{"compound": "aqueous [RuF2(OH)3(H2O)]²⁻", "system": "octahedral, doublet", "method": "ωB97M-V/SMD//B3LYP-D4 with no outer waters", "Wiberg bond order of the Ru–F bond": 0.33, "lowest Ru–OH Wiberg bond index": 0.47, "greatest Wiberg bond index from Ru to a hydroxido ligand": 0.56, "Wiberg bond order between Ru and coordinated water": 0.22}
{"compound": "[RuF(OH)(H₂O)₄]²⁺(aq)", "system": "octahedral triplet, two unpaired electrons", "method": "ωB97M-V/SMD//B3LYP-D4 with no outer waters", "Wiberg bond order of the Ru–F bond": 0.57, "WBO(Ru–OH)": 0.94, "lowest Ru–OH2 Wiberg bond index": 0.38, "WBI_max(Ru–OH₂)": 0.40}